Ru self-diffusion along the coincidence interface of Ru(0001) with Al-terminated α-Al2O3(0001), 3:1 surface unit cells, twist angle 30°, in-plane strain in Al2O3 of -1.6% and -1.6% by r2SCAN meta-GGA (remark: this method missed its lab check; an idealized interface; the cell's two interfaces act on each other across the thin layer) -> migration barrier of the Ru self-interstitial (along [2-1-10]) 1.51 eV, migration barrier of the Ru self-interstitial (along [01-10]) 1.51 eV